compound & method & remark & Rh-Cl distance (reacting bond in the first reactant) [Å] & Rh-Cl Mayer bond order (reacting bond in the first reactant) & Hirshfeld charge on the Rh in the first reactant [e] \\
\hline
the gas-phase ligand exchange RhCl3 + GeH4 → RhHCl2 + GeH3Cl & ωB97X-D3(BJ) & a ground state's spin is unsure & 2.16 & 1.09 & 0.47 \\